At the r²SCAN with HSE06 band edges level, a H interstitial defect (H$_\text{i}$) in alpha-lithium oxide (in the growth environment that most promotes this defect) shows a formation energy E$_{f}$ of the defect with charge +1 for a Fermi level at the top of the valence band of -1.02 eV, a formation energy E$_{f}$ of the defect with charge 0 for a Fermi level at the top of the valence band of 3.13 eV and a formation energy E$_{f}$ of the defect with charge -1 for a Fermi level at the top of the valence band of 6.38 eV.